First-principles data

Task: estimate the transition-state theory with Eckart tunneling on ωB97M-V//ωB97X-D3(BJ) result for the gas-phase protolysis MnCp2 + CH3SH → Mn(CH3S)Cp + CpH (remark: this method missed its lab check on rates; a ground state's spin is unsure).
Answer: log₁₀ of the second-order rate constant (cm³ molecule⁻¹ s⁻¹) in the infinite-pressure limit at 100 °C -18.6, log₁₀ of the second-order rate constant (cm³ molecule⁻¹ s⁻¹) in the infinite-pressure limit at 200 °C -17.7, log₁₀ of the second-order rate constant (cm³ molecule⁻¹ s⁻¹) in the infinite-pressure limit at 300 °C -17.1 and log₁₀ of the second-order rate constant (cm³ molecule⁻¹ s⁻¹) in the infinite-pressure limit at 400 °C -16.6

Q: What does DFT-r2SCAN give for a Zn atom (bonded to 4 O at 1.92 to 2.08 Å) in amorphous mixed oxide of indium, gallium and zinc in the atomic proportions 2:3:1 (melt-quench model no. 6, without defects) (remark: such values missed their lab check; a learned potential made the glass)?
A: The ⁶⁷Zn NMR quadrupolar coupling parameter C_Q is 21.3 MHz and the EFG asymmetry parameter η is 0.63.

Q: What does HSE06-D3(BJ)//r2SCAN+rVV10 with a ωB97M-V cluster correction give for the etch step (*O)3SiF + HF(g) + HF(g) → (*O)2SiF2 + *OH + HF(g) (HF breaking the Si-O back bond, with a second HF as the proton's relay) on (101̄0) face of α-quartz SiO₂ carrying 7.6 vicinal silanol groups per nm² (simulation box with 1.31 nm² in-plane area) (remark: not checked against measurements; a better way to the gas may need less; the reference surface relaxed to a lower form)?
A: The desorption energy E_des of the volatile product is 0.25 eV.

Q: What does HSE06 on r2SCAN geometries give for an O atom (bonded to 1 In and 2 Ga; 3.70 Å from the defect) at interstitial H (charge +1; as a hydroxyl; nearest metals In at 2.7 Å, In at 2.8 Å, In at 3.0 Å, Ga at 3.2 Å and Ga at 3.3 Å) in amorphous InGaZnO4 of low density (5.53 g/cm³) (remark: such values missed their lab check; a learned potential made the glass; includes a lasting rearrangement of the glass)?
A: The ¹⁷O NMR quadrupolar coupling parameter C_Q is 5.63 MHz.

Task: estimate the r2SCAN+rVV10 result for the etch step *Zn + *SH + HF(g) + HF(g) → *Zn-F + HF(g) + H2S(g) (HF turning SH into H2S, with a second HF as the proton's relay) on zinc-blende ZnS(110), with one H2S for each top Zn, a third of them split into SH and H (1.22 nm² cell) (remark: not checked against measurements; a lower path may exist; the products lie above the transition state; the reference surface relaxed to a lower form; the saddle covers only part of the step).
Answer: ΔE‡ relative to the adsorbed state 0.76 eV and E_TS − E_separated reactants -0.28 eV

Q: What does RPBE//rev-vdW-DF2 give for Rh(CF3COCHCOCF3)(CO)₂ adsorbed on Rh(100) (hfac: hexafluoroacetylacetonate) (remark: the same calculation in rev-vdW-DF2 missed its lab check on binding energies)?
A: The Gibbs free energy change on adsorption (harmonic) at 200 °C and 10 Pa is 0.12 eV, the Gibbs free energy change on adsorption (harmonic) at 300 °C and 10 Pa is 0.43 eV and the Gibbs free energy change on adsorption (harmonic) at 400 °C and 10 Pa is 0.75 eV.

Q: What does r2SCAN ΔSCF on r2SCAN+rVV10 geometries give for an F atom (bonded to Mo; accepting an H bond from O; one of 5 alike) of intact adsorbed MoF6 on hydroxylated w-ZnO(0001) with a bridging OH coverage of 5.6 nm⁻² (adsorbate coverage of 0.92 per nm²) (remark: its lab check passed, but had no case like this; the slab has an unscreened polarization field; partly dissociated, with a bond stretched by over 18%; the slab's own field lowers the top's lines by roughly 0.2 eV against the substrate's; a bond of the surface opens)?
A: The F 1s binding energy (referenced to the vacuum level of the adsorbate-free surface, calibrated to one measured line) is 687.69 eV.

Task: estimate the DFT-r2SCAN result for an ordered alloy formed by replacing 1 out of every 8 Ga atoms with Cd in gallium arsenide (#216) (neutral Ga₇CdAs₈ supercell, space group F4̄3m, (111)[112̄] shear, all other stress components relaxed).
Answer: ε_⊥ (normal to the slip plane) at shear strain γ = 1.4% 0.0 %, ε_⊥ (normal to the slip plane) at shear strain γ = 3.5% -0.1 %, ε_⊥ (normal to the slip plane) at shear strain γ = 7% -0.1 %, ε_⊥ (normal to the slip plane) at shear strain γ = 10.5% -0.1 %, ε_⊥ (normal to the slip plane) at shear strain γ = 14% -0.2 % and ε_⊥ (normal to the slip plane) at shear strain γ = 17.5% -0.2 %